DFT results

Formula; Case; Functional; Remark; Hf 4f7/2 CLS relative to the substrate component [eV]
aminated m-HfO₂(001) with 3.8 bridging NH₂/nm² and 3.8 bridging OH/nm²; "surface Hf atom (bonded to 5 O and N, and to S of the adsorbate; 1.2 Å below the adsorbate-free surface's top heavy atom) beside intact adsorbed EtSH, adsorption density 0.95 nm⁻²"; PBEsol ΔSCF on r²SCAN+rVV10 geometries; "its lab check passed, but had no case like this; the surface is metastable, as it has a lower form; less sure for a transition metal in a compound"; -0.19